Simulation summary

(131) Hf2Ga3Al surface [Cmmm, No. 65] / DFT (r2SCAN) / work function 4.3 eV
(0001) Sc5As4Te surface [P63/mmc, No. 194] / r2SCAN+rVV10 / work function 4.5 eV
(013) CsGaP surface [Immm, No. 71] / r2SCAN+rVV10 / work function 3.0 eV
(110) Ti6PtSb surface [Pm-3, No. 200] / DFT-PBEsol / work function 3.4 eV